First-principles data

Pb5Si8C (space group No. 160), lattice parameters set to Sn5Si8C values by DFT (LDA) => density of states within about 0.4 eV of the Fermi level 0.227 states/eV per atom
Pt2MgSi2 (space group No. 63) by DFT (PBEsol) => density of states within about 0.4 eV of the Fermi level 0.260 states/eV per atom
LaFeNb2O7Cl (space group P4/mmm) by r2SCAN-L => density of states within about 0.4 eV of the Fermi level 0.126 states/eV per atom, spin polarisation near the Fermi level -71.36 %, largest spin moment on one atom 3.579 μB
Ni3Ag6InSb (space group Cm), +0.5% uniaxial strain along [010] by hybrid DFT (HSE06) => density of states within about 0.4 eV of the Fermi level 0.318 states/eV per atom
Al4Co4TaTi3 (space group No. 25), (001) plane strained biaxially by +0.5% by DFT (r2SCAN) => density of states within about 0.4 eV of the Fermi level 0.934 states/eV per atom, energy relative to the unstrained cell 0.474 meV/atom, mean in-plane stress, positive in tension 1.002 GPa
Pt6Ti2HfMg3 (space group No. 65) by optB86b-vdW => density of states within about 0.4 eV of the Fermi level 0.550 states/eV per atom, spin polarisation near the Fermi level 5.56 %, largest spin moment on one atom 0.529 μB
Cr2HfN (space group No. 65) by MS-B86bl => density of states within about 0.4 eV of the Fermi level 0.875 states/eV per atom
PdNi5Te6Se2 (space group R3m) by GAM => density of states within about 0.4 eV of the Fermi level 0.634 states/eV per atom
ReLi2O3 (space group No. 167) by DFT (r2SCAN) (remark: not the ground state) => density of states within about 0.4 eV of the Fermi level 0.116 states/eV per atom, spin polarisation near the Fermi level 15.62 %, largest spin moment on one atom 2.515 μB
Pt3SnZrSe10 (space group No. 156), (0001) plane strained biaxially by +0.8% by GFN1-xTB (tight binding) (remark: doubtful: it relaxed to a cell whose proportions differ from the given one's by over 8%) => density of states within about 0.4 eV of the Fermi level 0.564 states/eV per atom, energy relative to the unstrained cell 0.624 meV/atom, mean in-plane stress, positive in tension 0.748 GPa
Pb4Sn5Si3 (space group No. 156), under 0.5 GPa by DFT (r2SCAN) => density of states within about 0.4 eV of the Fermi level 0.192 states/eV per atom
Nb5B6 (space group Cmmm), -2.4% biaxial strain in the (100) plane by DFT (LDA) => density of states within about 0.4 eV of the Fermi level 0.263 states/eV per atom